Calculated properties

isolated neutral Ru–I diatomic system, lowest electronic state found, head-on collision, by centre-of-mass energy by scalar-relativistic r²SCAN (remark: not checked against measurements) → distance of closest approach (at 1 eV) 1.950 Å, distance of closest approach (at 3 eV) 1.873 Å, distance of closest approach (at 10 eV) 1.712 Å, distance of closest approach (at 30 eV) 1.502 Å, distance of closest approach (at 100 eV) 1.230 Å, distance of closest approach (at 300 eV) 0.973 Å
bixbyite In2O3, Si_In-Si_In, charge +2, on the In site with 6 O at 2.13 to 2.23 Å by r2SCAN meta-GGA (remark: such values missed their lab check, which had only other elements) → initial-state In 3d binding-energy shift from the perfect crystal (one atom 3.0 Å from the defect's centre, the 3rd highest in value of 3 sorts there) 0.64 eV, initial-state In 3d binding-energy shift from the perfect crystal (one atom 3.0 Å from the defect's centre, the 2nd highest in value of 3 sorts there) 0.90 eV, initial-state In 3d binding-energy shift from the perfect crystal (one atom 3.0 Å from the defect's centre, the highest in value of 3 sorts there) 0.96 eV, initial-state In 3d binding-energy shift from the perfect crystal (one atom 3.1 Å from the defect's centre) 1.00 eV, initial-state In 3d binding-energy shift from the perfect crystal (one atom 4.1 Å from the defect's centre) 0.92 eV, initial-state In 3d binding-energy shift from the perfect crystal (one atom 4.3 Å from the defect's centre) 0.96 eV
amorphous SiBCN with 8% H (modelled as Si28B24N54C8H10), reaction Si-C + HBr → Si-Br + H-C of one molecule with one Si-C bond, at one 1.93 Å bond picked for a low transition state, with the attacked Si bonded to 3 N and 1 C, and the leaving C to 2 B and 2 Si at angles of 95°, 112° and 129° to the bond by r²SCAN+rVV10 (remark: not checked against measurements; the glass is a bond-switching model; this glass's gap and easiest reactions may be those of defects) → energy of the molecule beside the bond before it reacts (relative to the free gas and the empty glass) -0.56 eV
bare Cu(111) surface, reaction AlMe2(OiPr) → AlMe(OiPr)* + Me* (AlMe2(OiPr) = isopropoxodimethylaluminium) at a full inhibitor layer of acetylacetone (enol) (bound by Hacac → C5H7O2* + ½ H2; 2.7 per nm²), 1.48 nm² cell, gas at 10 Pa by transition-state theory on r²SCAN+rVV10 (remark: not checked against measurements; from a constrained structure, not a true saddle; the inhibitors move aside, over an unknown barrier; the top may be a constrained point on the way into the layer; with estimated vibrations) → log10 of the prefactor of the reaction from the adsorbed state in s⁻¹ (250 °C) 13.1, log10 of the rate constant of the reaction from the adsorbed state in s⁻¹ (250 °C) 0.8
an isolated pair of neutral Li and Sb atoms, lowest electronic state found, relative to the separate atoms by scalar-relativistic r²SCAN (remark: not checked against measurements) → interaction energy (0.35 Å apart) 893.9 eV, interaction energy (0.4 Å apart) 637.5 eV, interaction energy (0.45 Å apart) 470.8 eV, interaction energy (0.5 Å apart) 358.0 eV, interaction energy (0.6 Å apart) 217.3 eV, interaction energy (0.7 Å apart) 134.2 eV
breaking of the Si–O bond by an aqueous HF2⁻ ion in a Si(NH2)(OH)2-OSiH3 cluster representing silicon oxynitride, 3 further explicit waters, etchant at 1 mol/L, associative path by ωB97M-V/C-PCM//B3LYP-D4 (remark: this method missed its lab check; probably overstates the barrier, as another protonated group would leave first) → Gibbs energy barrier at 25 °C (largest rise from the reactants or any minimum reached first) 55.5 kJ/mol, log10 of the Eyring rate per bond in s⁻¹ (25 °C, 1 mol/L of etchant) 3.1
B-Ta2O5 (space group C2/c), B on Ta's site by r²SCAN with HSE06 band edges (remark: a charge may not be stable; the host's gap is unsure; the carriers probably lie mostly on the host's atoms) → transition level above valence band (+3/+2) 1.12 eV, transition level below conduction band (+3/+2) 3.62 eV, transition level above valence band (+2/+1) 1.15 eV, transition level below conduction band (+2/+1) 3.59 eV
polar orthorhombic ZrO2, As_i center, in the growth that favours it most, with chemical potentials relative to the elements of 0 eV for As by r²SCAN with HSE06 band edges (remark: a lower state may be missing; the guest may have taken a host atom's site; not checked against measurements) → formation energy with Fermi level at valence band top (charge -3) 17.84 eV